Simulation summary

monoclinic Li2HgAl2S5(201) slab (#5) / r2SCAN / surface energy: 0.6 J/m2
InAlO3 (R3c), interstitial H / a hydrogen-like model (on r²SCAN's band mass) (remark: a hydrogen-like estimate) / defect's donor level, below the conduction-band bottom: 0.03 eV / defect's deepest level, from the nearer band edge: 0.03 eV